{"compound": "R-3c α-Ga2O3 with 1.56% Ta_Ga (Ta concentration 6.5×10²⁰ cm⁻³)", "system": "neutral dopants repeated periodically, r2SCAN lattice constants of the undoped host, site symmetry 1, SOC neglected", "method": "TASK on r2SCAN geometries", "remark": "not checked against measurements; another form is close in energy, and other methods may prefer it; dopant states pin the Fermi level, so the carrier count is an estimate", "calculated ε̄_d(maj) − EV of the in-gap Ta d level, majority spin [eV]": 4.31, "calculated onset of the majority-spin Ta d-derived gap states above the VBM [eV]": 4.31, "calculated top of the majority-spin Ta d level in the gap above the valence band edge [eV]": 4.31, "occupancy of the majority-spin Ta d-like gap state [%]": 100, "percentage of the majority-spin Ta d level in the gap residing on Ta [%]": 78}
{"compound": "abstraction SnCl4(g) + SiCl3(g) → SnCl3(g) + SiCl4(g)", "method": "ωB97X-D3(BJ)", "ΔrS(298 K, 1 bar) [J/(mol K)]": -4.1, "ZPE correction to ΔH_rxn [kJ mol⁻¹]": 1.6}
{"compound": "SiH3N(CH3)2* → SiH2N(CH3)2* + H* on Co/Si-terminated CoSi(100) with 3.2 Me-amd per nm²", "system": "1.56 nm² cell, Me-amd: N,N'-dimethylacetamidinate", "method": "optB88-vdW//rev-vdW-DF2", "remark": "the same calculation in rev-vdW-DF2 missed its lab check on clean surfaces' barriers; the layer has a lower arrangement that the search missed; any barrier to entering the layer is left out", "apparent activation barrier, referenced to the gas-phase reactant [eV]": -0.31}
{"compound": "β-Si3N4(0001) with 6.0 NH2 and 6.0 NH per nm²", "system": "Cl atom (in Cl3H5HfN3Ti; bonded to Ti; one of 2 alike) of the adsorbed product of the step Hf-N-H* + TiCl4 → Hf-N-TiCl3* + HCl (earlier: HfCl4 binds at N-H and loses Cl as HCl, then NH3 replaces the grafted group's Cl with NH2, releasing HCl (three times)), coverage 0.67 per nm²", "method": "r2SCAN on r2SCAN+rVV10 geometries", "remark": "the product may have lower forms", "Bader atomic charge q(Cl) in the electronic ground state [e]": -0.68, "net Bader charge of the core-ionized chlorine atom, core-hole charge included [e]": 0.03, "increase in the adsorbate's Bader electron population with the core hole (an overestimate of the charge transfer)": 0.14, "range of initial-state Cl 2p3/2 core-level shifts among like atoms (max − min) [eV]": 0.10}